DFT results

compound & system & functional & shortest bond from adsorbate I to surface Si [Å] \\
\hline
atomic I adsorbed on Ni/Si-terminated NiSi(111) precovered with 1.9 acac per nm² & 1.54 nm² cell, acac: acetylacetonate & rev-vdW-DF2 & 2.57 \\